Q: What does HSE06 give for Al on Mg's site next to a vacancy of Mg in MgO (Fm-3m) (charge 0, spin 1/2, about Cs symmetry, nucleus: Mg with 6 O at 2.00 to 2.22 Å, 2.22 Å from the atom with the most spin) (remark: HSE06, which gave the structure, may spread the hole too far; its structure isn't quite that of the measured centre; the isotropic part lacks core polarization)?
A: The smallest-magnitude principal value of the ²⁵Mg hyperfine tensor is 3.78 MHz, the magnesium-25 hyperfine interaction along the principal axis of second-strongest coupling is 6.33 MHz and the largest-magnitude principal value of the ²⁵Mg hyperfine tensor is 6.33 MHz.